r2SCAN predicts that LaCu<sub>2</sub>Al (space group No. 194) has a unscreened plasma energy of free electrons of 4.17 eV, a least unscreened plasma energy over polarisations of 3.16 eV, a lowest plasmon of 12.35 eV, a plasmonic quality −ε1/ε2 at 633 nm of 0.72, a sunlight absorbed by an opaque piece of 37 % and a daylight through a 10 nm film of 36 %.
r2SCAN gives MoNiIr (space group No. 11) a unscreened plasma energy of free electrons of 4.22 eV, a least unscreened plasma energy over polarisations of 3.68 eV, a sunlight absorbed by an opaque piece of 35 %, a daylight through a 10 nm film of 11 %, a width of hyperbolic range of 0.00 eV and a mean interband ε2 from 800 to 2500 nm of 55.
r2SCAN gives Hf5Zr2Co2Pd (space group P4/mbm) a unscreened plasma energy of free electrons of 2.68 eV, a least unscreened plasma energy over polarisations of 2.02 eV, a lowest plasmon of 13.42 eV, a sunlight absorbed by an opaque piece of 42 %, a daylight through a 10 nm film of 21 % and a width of hyperbolic range of 0.00 eV.
r2SCAN predicts that YZrCu (space group No. 12) has a unscreened plasma energy of free electrons of 2.59 eV, a least unscreened plasma energy over polarisations of 1.97 eV, a lowest plasmon of 13.68 eV, a plasmonic quality −ε1/ε2 at 633 nm of 0.29, a sunlight absorbed by an opaque piece of 39 % and a daylight through a 10 nm film of 23 %.